Compound; Space group; System; Method; Maximum atom-resolved spin moment [Bohr magnetons]
ordered Zr0.5Ti0.5Si; -; slab model of the (100) surface, about 8 Å thick, orientation given in the ordered crystal's axes, with vanadium in place of the outermost titanium; HSE06; 2.030
rhombohedral strontium titanium oxide (SrTiO3); R3m; neutral Ti vacancy defect (VTi), 35-atom supercell; PBEsol; 0.396